Calculated properties

* monoclinic AlPO4 in P21/c: r²SCAN formation energy from the elements -2.68 eV/atom [measured: AlPO4 (phase not stated): formation enthalpy = -1733.8 kJ/mol (single crystal, 298 K)]
* Co3In in P4/nmm: r²SCAN formation energy from the elements 0.03 eV/atom